Simulation summary

triclinic C12H10Cl2ZnN2O4 in P-1 (in the unit cell of C12H10Cl2HgN2O4) was studied in HSE06+D3(BJ) (remark: doubtful), where its electron effective mass equals 3.50 m₀. triclinic C14H14N4O6 in P-1 (at 0.5 GPa) was studied in DFT (LDA), where its electron effective mass equals 4.24 m₀. monoclinic Ag2InNi3 in C2 was studied in DFT-PBEsol, where its average volume per atom equals 13.9 Å^3/atom. Within SevenNet-0 (machine-learned potential), antiperovskite AlCYb3 is found to have a bulk modulus K of 34 GPa. monoclinic O3Sn2Zn in P2_1/m was studied in r²SCAN+rVV10, where its electron effective mass equals 1.02 m₀. Within DFT-r2SCAN, AgSbTe2 in Cmmm is found to have a DOS within ~0.2 eV of E_F of 0.392 states/eV per atom, a mean Fermi velocity ⟨v_F⟩ of 7.966 10⁵ m/s and a relative energy vs. the Amm2 polymorph of -0.20 meV atom⁻¹. tetragonal In4MnPd5 in P4/mmm was studied in DFT-PBEsol (remark: not the ground state), where its transverse wave speed c_T in a polycrystalline solid equals 1.835 km s⁻¹ and its Debye temperature from elastic constants equals 242.2 K. Within HSE06+D3, C2H10BN in P21/c (at 3 GPa) is found to have an average volume per atom of 6.7 Å^3/atom. triclinic Bi2Se9Y4 in P-1 was studied in rev-vdW-DF2, where its m_h* (harmonic average over directions) equals 0.756 m₀. Within LAK, trigonal ordered MoS0.5Te1.5 in P-3m1 (P3m1 atomic arrangement with 14% mixed pairs) (remark: doubtful: it includes the strain energy of another functional's geometry) is found to have a ΔH_f of -0.34 eV/atom. trigonal HgSeSnTe in P3m1 was studied in r²SCAN+rVV10, where its ΔH_f equals -0.15 eV/atom. Within PET-OMat-S (machine-learned potential), rhombohedral AuCu3Mg2 in R-3m is found to have a bulk modulus K of 91 GPa. rhombohedral BrCl2Rb in R-3m (-2% isotropic strain within the (0001) plane) was studied in DFT-HSE06, where its calculated band-gap energy equals 3.77 eV. Within DFT-PBEsol, tetragonal Fe8Si in I4/mmm (ferromagnetic) is found to have a C13 of 109.8 GPa, a C33 of 360.0 GPa, a C44 of 187.6 GPa, a largest atomic spin magnetic moment of 0.903 μB, a Poisson's ratio (Voigt–Reuss–Hill average) of 0.191 and a longitudinal sound velocity v_l (polycrystalline) of 6.729 km s⁻¹. Within DFT-HSE06, orthorhombic Mn3NP in Cmcm (ferromagnetic) (remark: doubtful) is found to have an average volume per atom of 14.1 Å^3/atom. Within rev-vdW-DF2, tetragonal FeGeOS in P4/nmm is found to have an average volume per atom of 18.0 Å^3/atom. trigonal C6Cu3FeN6 in P-31m (-0.5% isotropic strain within the (11-20) plane) was studied in DFT-PBEsol, where its average volume per atom equals 16.2 Å^3/atom. NbMo3C4 in Fmm2 was studied in DFT-PBEsol, where its ΔH_f equals -0.22 eV/atom. Within DFT (LDA), orthorhombic Co3Ga in Cmcm (in the unit cell of Co3Si) is found to have a net magnetization of 0.83 μ_B/atom. Within rMS-RPBEl, hexagonal Te4Ti3 in P6_3/m (in the unit cell of Sb3Te4) is found to have a calculated band-gap energy of 0.00 eV. hexagonal Pb3Ti5 in P6_3/mcm (+1.2% uniaxial deformation along [0001]) was studied in DFT-r2SCAN, where its mean lateral strain ε_lat equals -0.186 %. Within optB86b-vdW, triclinic C2H8ClN5O in P-1 (-4.5% strain along [001], no Poisson relaxation) is found to have a calculated direct gap E_g,dir of 4.412 eV. monoclinic CoFe2Pd3 in Cm was studied in MACE-MPA-0 (machine-learned potential), where its average volume per atom equals 13.9 Å^3/atom. Within RPA@r²SCAN, monoclinic BiP in P2_1/m (at 0.5 GPa) (remark: doubtful: it includes the strain energy of another functional's geometry) is found to have an enthalpy with the C2/m phase taken as zero of 7.04 meV atom⁻¹.